formula & case & theory & remark & result \\
\hline
amorphous-phase InGaZnO4 & Zn atom (bonded to 3 O; to 4 O without the defect; 2.10 Å from the defect) at an O vacancy (charge 0; the missing O was bonded to 2 Ga and 1 Zn; nearest metals In at 2.1 Å, Zn at 2.1 Å, Ga at 2.2 Å, Ga at 2.9 Å and In at 3.2 Å) & DFT-r2SCAN & not checked against measurements; a learned potential made the glass; with the core hole its sign may differ & Zn 1s binding energy shift in the initial-state approximation, relative to the Zn mean in the pristine film 0.33 eV; initial-state Zn 1s core-level shift (CLS) from the same atom's binding energy in the pristine structure 0.86 eV \\
4H-SiC (P63mc) doped with aluminum to 1.3×10²¹ cm⁻³ (2.78% of the silicon sites) & charge-neutral periodic doping, hexagonal site bonded to 4 carbon atoms, cell fixed to the undoped r2SCAN lattice, dopant site symmetry 3m, no spin-orbit interaction & LAK on r2SCAN geometries & not checked against measurements; another form is close in energy, and other methods may prefer it & hole Fermi energy (E_v − E_F) with the acceptors replaced by host atoms and their holes compensated by jellium 0.199 eV \\
pair of neutral P and Sb atoms in vacuum & lowest of the calculated electronic states & scalar-relativistic r2SCAN & the basis may hold a barely bound electron too tightly & energy gap between the two lowest electronic configurations found at 0.4 Å 0.62 eV \\
the CsCl-type RuAl(110) / about 5 Å of melt-quenched TiN / CsCl-type RuAl(110) junction & mean of 3 small samples, listed from the bottom up, close-packed rows parallel & r2SCAN + Landauer transport & this method missed its lab check on sharp joins of pure metals; a learned potential made the glass; the film has reacted with the leads & resistance-area product 5.04 fΩ m² \\